amorphous InGaZnO4 (cooled at 270 K/ps), O atom (bonded to 2 In and 2 Ga at 1.82 to 2.62 Å), defect-free, quenched sample 2 | r2SCAN with semicore states (remark: such values missed their lab check; a learned potential made the glass) | quadrupole coupling C_Q of ¹⁷O 4.42 MHz